First-principles data

Task: estimate the LC-ωPBE-D3(BJ)/SMD//B3LYP-D4 result for Ga-O cleavage by aqueous HO$_{2}$⁻ (O-O bond preserved) in a Ga(OH)$_{2}$(H$_{2}$O)-OGa(OH)$_{2}$(H$_{2}$O) cluster representing Ga$_{2}$O$_{3}$ (explicit solvation by 3 further H2O, 1 mol dm⁻³ etchant, mechanism in which the metal first coordinates the new ligand) (remark: this method missed its lab check; includes the metal's uptake of water; the metal may hold too few waters; forms with a further bridge, which can be much lower, were left out).
Answer: ΔG(separated reactants → Int3, 25 °C) with the bond unbroken and a new metal-bound group other than H₂O -47.2 kJ/mol, fourth transition-state free energy with respect to infinitely separated reactants (gallium–oxygen bond cleavage, 25 °C) -11.3 kJ/mol and free energy of the product complex with respect to the isolated reactants at 25 °C -28.0 kJ/mol

Task: estimate the harmonic transition-state theory on optB88-vdW//rev-vdW-DF2 result for the reaction Ru(hfac)2(CO)2* + H* → Ru(hfac)(CO)2* + Hhfac* on Ru(0001) (Hhfac: hexafluoroacetylacetone (enol), hfac: hexafluoroacetylacetonate) (remark: the same calculation in rev-vdW-DF2 missed its lab check on barriers; only an estimate, as no saddle converged).
Answer: log10 of the forward rate constant in s⁻¹ at 200 °C, per site at unit coverages -4.6, log10 of the forward rate constant in s⁻¹ at 300 °C, per site at unit coverages -1.0, log10 of the forward rate constant in s⁻¹ at 400 °C, per site at unit coverages 1.5 and 300 °C reverse rate constant per site at unit coverages, log10(k/s⁻¹) -9.7

Q: What does r2SCAN ΔSCF give for a pair made of N-site O and Al-site Si in AlN (charge 0, atom: O with 3 Al at 1.77 to 1.81 Å, part of the defect) (remark: such values missed their lab check)?
A: The O 1s core-level binding energy shift relative to substitutional O on the N site in charge state +1 is -2.76 eV, the O 1s BE shift due to initial-state effects, relative to the O-on-N defect at q = +1 is -2.89 eV and the final-state screening term in ΔE$_{B}$(O 1s) relative to O_N(q = +1) is 0.13 eV.

Task: estimate the HSE06//r2SCAN+rVV10 result for the removal of one surface atom as SiCl4(g) on Si(110), H-capped at every top Si atom, with Cl in place of 4.8 H per nm² (surface area of 1.25 nm² per cell) (remark: not checked against measurements; an upper bound).
Answer: energy of removal at the most favourable site found, using surface ligands where any are needed 5.10 eV

Task: estimate the r2SCAN result for an O atom (bonded to 1 In and 2 Ga; 3.80 Å from the defect) at interstitial H (charge -1; as a hydroxyl; nearest metals Zn at 2.1 Å, Zn at 2.3 Å, Ga at 2.3 Å, In at 2.7 Å and In at 3.0 Å) in amorphous multicomponent oxide with In, Ga and Zn cations in a mole ratio of 2:1:1 (remark: such values missed their lab check; a learned potential made the glass; it may ionize in a larger cell; metals trap two of the electrons, and in HSE06 such forms are almost never as stable as charge +1).
Answer: C_Q(¹⁷O) 5.76 MHz and quadrupolar asymmetry 0.79

Q: What does r2SCAN-D4/SMD//B3LYP-D4 give for the aqueous cleavage of the Si-O bond of Si(OSiH3)2(SiH3)-OSiH3 (a cluster model of silicon's native oxide) by HF (3 further explicit waters, etchant at 1 mol/L, associative path) (remark: this method missed its lab check)?
A: The free energy of the pre-reaction complex with respect to the isolated reactants at 25 °C is 37.8 kJ/mol, the Gibbs energy change at 25 °C on going from the separated reactants to transition state 1 (Si-F formation accompanied by 2 H transfers) is 50.6 kJ/mol, the Gibbs free energy of the intermediate (adduct) relative to the separated reactants at 25 °C is 46.8 kJ/mol, the G(TS2) − G(separated reactants) for Si–O bond breaking with H transfer at 25 °C is 50.3 kJ/mol and the free energy of the product complex with respect to the isolated reactants at 25 °C is 30.4 kJ/mol.

Task: estimate the ωB97M-V/C-PCM//B3LYP-D4 result for the aqueous oxidation of the Ga-Sb bond of GaCl2(H2O)-SbH2 (a cluster model of GaSb) by Br2 (3 further explicit waters, etchant at 1 mol/L, multistep oxidation) (remark: this method missed its lab check; no saddle was found, so a constrained structure stands in for it; includes the metal's uptake of water; the metal may hold too few waters).
Answer: Gibbs free energy change ΔG on going from the separated reactants to the second TS (Sb–Br bond formation) at 25 °C -122.2 kJ/mol

Task: estimate the detailed balance with unit sticking on optB88-vdW//rev-vdW-DF2 result for NbCl5 adsorbed on Si-terminated NbSi2(10-12) (remark: the same calculation in rev-vdW-DF2 missed its lab check on binding energies).
Answer: log10 of the desorption rate constant in s⁻¹ at 200 °C -6.8, log10 of the desorption rate constant in s⁻¹ at 300 °C -2.4 and log10 of the desorption rate constant in s⁻¹ at 400 °C 0.6

Task: estimate the r2SCAN+rVV10//rev-vdW-DF2 result for CN on Ir(211) (in-plane cell area 1.09 nm²).
Answer: mean formation energy per adsorbate at 0.9 per nm², referenced to CH$_{4}$(g), NH$_{3}$(g) and H$_{2}$(g) 1.70 eV, mean formation energy per adsorbate at 2.7 per nm², referenced to CH$_{4}$(g), NH$_{3}$(g) and H$_{2}$(g) 1.76 eV, mean formation energy per adsorbate at 4.6 per nm², referenced to CH$_{4}$(g), NH$_{3}$(g) and H$_{2}$(g) 2.07 eV, mean formation energy per adsorbate at 5.5 per nm², referenced to CH$_{4}$(g), NH$_{3}$(g) and H$_{2}$(g) 2.15 eV, mean formation energy per adsorbate at 6.4 per nm², referenced to CH$_{4}$(g), NH$_{3}$(g) and H$_{2}$(g) 2.27 eV and mean formation energy per adsorbate at 8.2 per nm², referenced to CH$_{4}$(g), NH$_{3}$(g) and H$_{2}$(g) 2.45 eV

Q: What does optB88-vdW//rev-vdW-DF2 give for the Ni(C$_{2}$H$_{5}$)Cl* + H* → NiCl* + C$_{2}$H$_{6}$* step on the (111) surface of Ni (remark: the same calculation in rev-vdW-DF2 missed its lab check; the saddle is only one stage's, and another may be higher; DFT didn't follow the whole path)?
A: The E$_{a}$ relative to separately adsorbed reactants is 0.47 eV.

Task: estimate the r2SCAN+rVV10 result for GaN:Zn,Mo (6.25 and 2.08 cat%, respectively), layered hexagonal structure with the layers fixed flat (fully relaxed, single Ga$_{44}$Zn$_{3}$MoN$_{48}$ SQS).
Answer: volume per cation site 22.35 Å3 and ratio of the c to the a lattice parameter 1.427

Q: What does rev-vdW-DF2//r2SCAN+rVV10 give for the reaction O-H* + RuO4 → O-RuO3(OH)* on hydroxylated monoclinic ZrO2(-111), with 4.5 bridging OH per nm² (1.33 nm² cell) (remark: not checked against measurements; other bonds change too)?
A: The energy change of reaction from isolated reactants to adsorbed products is -0.91 eV.